DFT results

Within HISS, missing O atom with N added, near the boundary of amorphous SiO2 on amorphous InGaZnO4 (model 2) (0.5 Å into the a-InGaZnO4 from interface 1) (remark: one site in one model; includes a wider rearrangement of the stack; a lower structure may be missing; an unsure charge correction; not checked against measurements) is found to have a passivation reaction energy (negative if exothermic) exchanging atoms with N2 molecules (Fermi level at mid-gap of amorphous InGaZnO4) of 1.46 eV and a passivation reaction energy (negative if exothermic) from NH3, releasing 3/2 H2 (Fermi level at mid-gap of amorphous InGaZnO4) of 2.69 eV. a freestanding HfO2 membrane with (100) faces and 6 cation layers, derived from the polar oIII polymorph (Pca2_1) (polar axis: c, supercell: 1×2 (51 Å²), surfaces: bare, defects per supercell: 2 Dy_Hf + 1 V_O, dopant position: outermost cation layer) was studied in PBEsol on r2SCAN+rVV10 geometries (remark: not checked against measurements; the doped film is only metastable), where its solution energy (taking up bixbyite Dy2O3 and giving off monoclinic HfO2) equals 0.069 eV per Dy and its change on doping in the vacuum-level step (face near the dopants minus far face) equals -1.01 eV. The recoil ejection of Br from the surface of (110) surface of aluminum, initially bare, with 8.9 bromine atoms added per square nanometer (kick along the outward normal to the Br atom, which has 1 Br-Al bond to the surface and is outermost, 0.90 nm² cell at 0 K, one trajectory after a recoil of 2.707 eV, the departing fragment being the kicked atoms with any ligands that hung on them, less any that have broken away) was studied in r2SCAN molecular dynamics, where its kinetic energy of the departing fragment along the normal (at 22.74 fs) equals 2.18 eV, its kinetic energy of the departing fragment along the normal (at 46.12 fs) equals 1.31 eV, its kinetic energy of the departing fragment along the normal (at 81.18 fs) equals 0.58 eV and its kinetic energy of the departing fragment along the normal (at 357.78 fs) equals 0.22 eV. An O atom (bonded to 1 In, 2 Ga and 1 Zn; 3.58 Å from the defect) at interstitial H (charge -1; as a hydroxyl; nearest metals In at 2.5 Å, Zn at 2.6 Å, In at 2.7 Å, In at 2.7 Å and Zn at 2.8 Å) in amorphous InGaZnO_x (In/Ga/Zn molar ratio 1/2/1) was studied in HSE06 on r2SCAN geometries (remark: such values missed their lab check; a learned potential made the glass; it may ionize in a larger cell; metals trap two of the electrons, and in HSE06 such forms are almost never as stable as charge +1; includes a lasting rearrangement of the glass), where its quadrupole coupling C_Q of ¹⁷O equals 2.95 MHz. C on Si's site next to a vacancy of Ge in zinc-blende SiGe in F-43m (an ordered alloy, net spin 1 μB at charge -1 and 0 μB at charge -2) was studied in HISS (remark: the same atoms are lower as another defect; from an extrapolated curve; such barriers missed their lab check, and real ones can be far lower), where its classical capture barrier from the configuration-coordinate curves (hole capture at charge -2) equals 1.30 eV. Within r2SCAN on HSE06 geometries, a defect pair of aluminum-site yttrium and aluminum-site germanium in sapphire (Al2O3) (charge 0, spin 1/2, about C3 symmetry, nucleus: Al with 6 O at 1.84 to 1.99 Å, 3.49 Å from the atom with the most spin, mean of 3 alike) (remark: this charge is never the stable one; the isotropic part lacks core polarization) is found to have an isotropic ²⁷Al hyperfine coupling a of 4.49 MHz and an axial ²⁷Al hyperfine coupling b (A∥ = a + 2b) of 0.73 MHz. N_O point defect close to the interface of amorphous Al2O3 on amorphous In3GaZn2O8 (2.4 Å deep in the a-In3GaZn2O8 layer measured from interface 1, bonded to 2 Ga and 1 Zn) was studied in HISS (remark: one site in one model; a metastable level in HSE06; the glass itself may hold the carrier; includes a wider rearrangement of the stack; not converged with the cell's size; its depth differs with its charge; the same calculation in HSE06 missed its lab check), where its transition level above valence band of amorphous In3GaZn2O8 (+5/+4) equals 2.47 eV. The band of the Si-N stretch of NH2 bonded to Si (mixed with the Si-N stretch of NH2 bonded to Hf and Si; 2 modes per cell) at the reacting site before the step N-HfCl2(NH2)* + NH3 → N-HfCl(NH2)2* + HCl (earlier: HfCl4 binds at N-H and loses Cl as HCl, then NH3 replaces the grafted group's Cl with NH2, releasing HCl) on β-Si3N4(0001) with 6.0 NH2/nm² and 6.0 NH/nm² (1.5 nm² supercell) was studied in rev-vdW-DF2 (remark: such values missed their lab check in r2SCAN+rVV10; less sure, as it couples to atoms that were held), where its harmonic wavenumber (intensity-weighted mean) equals 792 cm-1. The etch step (*Ge)(*GeH)2Ge• + BCl3(g) → (*Ge)(*GeH)2GeCl + BCl2(g) (the dangling bond taking Cl from BCl3) on Ge(110), with one H on each top Ge atom (1.36 nm² cell) was studied in r2SCAN+rVV10 (remark: this method missed its lab check on barriers; semilocal DFT tends to lower or remove radicals' barriers; the product is barely a minimum), where its reverse barrier (from the adsorbed products) equals 0.01 eV. A defect pair of aluminum-site germanium and nitrogen-site carbon in wurtzite AlN (net charge -1, electron spin 1/2, roughly Cs local symmetry) was studied in r2SCAN on HSE06 geometries (remark: this charge is never the stable one), where its net spin on all the Al atoms equals 0.17 electrons, its net spin on all the C atoms equals 0.00 electrons, its net spin on all the Ge atoms equals 0.28 electrons and its net spin on all the N atoms equals 0.54 electrons. w-GaN:Gd with Gd at 33.3% of cation sites ((0001) film with εxx = εyy = -3% in the film plane, one Ga32Gd16N48 SQS supercell, all dipoles reversed together via the layered hexagonal structure) was studied in DFT (PBEsol) (remark: not checked against measurements), where its switching barrier equals 406.6 meV per formula unit and its energy of the reversed state relative to the start, with the dopants left in place equals 4.6 meV per formula unit. the first intermediate in the aqueous cleavage of the Si-As bond of SiH2(OH)-AsH2 (a cluster model of arsenic-doped silicon) by OH⁻ with N(CH3)4⁺ (3 further explicit waters, etchant at 1 mol/L, its parts already together, associative path; at this point: adduct) was studied in ωB97M-V/SMD//B3LYP-D4, where its Si-As Wiberg bond order (bond to the leaving group) equals 0.57, its intrinsic atomic orbital charge on the central Si equals 1.16 e and its intrinsic atomic orbital charge on the leaving As equals -0.44 e. Within PBEsol (partly with r2SCAN force constants) + T-matrix and Boltzmann transport, indium-site lanthanum in ZnInGaO4 in R3m, #160 (ordered structure, neutral defects at 1 × 10²⁰ cm⁻³, 300 K, RTA) (remark: the same calculation in r2SCAN missed its lab check; the real, disordered material conducts heat much less well) is found to have a phonon mean free path (below which 50% of the heat is carried) of 190 nm. Vacancy-assisted silicon migration in TiTaN2 in I41/amd, #141 (ordered-alloy cell, substitutional defect at N as a complex with a N monovacancy) was studied in optB86b-vdW on r2SCAN geometries (remark: not checked against measurements), where its solute-vacancy binding energy (positive if they attract) equals 0.61 eV. the Cu adatom on pseudomorphic 2 ML Mo/Ru(0001) was studied in transition-state theory on PBEsol (remark: not checked against measurements; the search for paths was incomplete; a lower route may have been missed; the adatom is partly embedded, or the surface buckles under it; probably depends on the cell's size; the added element's arrangement is assumed; the prefactor is assumed, and may be tenfold off), where its rate per path of hopping in the second easiest direction (25 °C) equals 29000 s⁻¹, its rate per path of hopping in the second easiest direction (100 °C) equals 1.7e+06 s⁻¹, its rate per path of hopping in the second easiest direction (250 °C) equals 1.9e+08 s⁻¹ and its rate per path of hopping in the second easiest direction (400 °C) equals 2.9e+09 s⁻¹. Within HSE06-D3//r2SCAN+rVV10, acetic acid adsorbed on zinc-blende ZnS(110), with one H2S for each top Zn, a third of them split into SH and H (coverage 0.82 × 10¹⁴ cm⁻², molecular state) (remark: not checked against measurements) is found to have an adsorption energy (negative if bound) of -0.69 eV.